DFT results

Within r2SCAN, LiAgPuO4 (Imma) is found to have a DOS effective mass md* of the conduction band of 18 m₀, an effective conduction band density of states (300 K) of 2e+21 cm^-3, a spacing of the two lowest conduction bands in the spin channel of the CBM of 0.00 eV, an effective mass of holes of 3.8 m₀, a hole density-of-states effective mass of 4.6 m₀ and a valence-band effective DOS at 300 K of 2.5e+20 cm^-3.